DFT results

Within harmonic transition-state theory on RPBE//rev-vdW-DF2, the elementary step RuO$_{3}$(OH)* + H* → RuO$_{3}$* + H$_{2}$O* on Ru(10$\bar{1}$1) (remark: the saddle is only one stage's, and another may be higher; the barrier may be far too high, as the path may not begin at the reactant's lowest pose; the path may not begin at the reactant's pose; DFT didn't follow the whole path) is found to have a log10 of the reverse reaction rate per site in s⁻¹ at unit coverages and 300 °C of 7.7.

Within harmonic transition-state theory on optB88-vdW//rev-vdW-DF2, the reaction Al(CH3)Br2* → Al(CH3)Br* + Br* on Mo(321) (remark: the same calculation in rev-vdW-DF2 missed its lab check on barriers; no saddle, as the path falls straight to the products; a reactant or product has no intact minimum; further bonds break past the saddle) is found to have a log10 of the reverse reaction rate per site in s⁻¹ at unit coverages and 300 °C of 8.5.